Simulation summary

Q: What does r2SCAN+rVV10 give for rhombohedral InNaS2 (No. 166)?
A: The electron effective mass in the lightest direction is 0.38 m₀, the electron effective mass in the heaviest direction is 0.60 m₀, the energy of the next band above the CBM at the same k-point, relative to the CBM is 2.57 eV, the minimum energy separation to the next conduction band for states near the CBM is 2.49 eV, the energy of the lowest opposite-spin conduction state above the conduction band minimum is 0.00 eV and the minimum eigenvalue of the hole effective-mass tensor is 0.68 m₀.

Q: What does r2SCAN give for Cs5Te3 (I4/m)?
A: The electron effective mass in the lightest direction is 0.17 m₀, the energy of the next band above the CBM at the same k-point, relative to the CBM is 2.65 eV, the minimum energy separation to the next conduction band for states near the CBM is 2.37 eV, the energy of the lowest opposite-spin conduction state above the conduction band minimum is 0.00 eV, the minimum eigenvalue of the hole effective-mass tensor is 4.93 m₀ and the largest principal effective mass of holes is 17.45 m₀.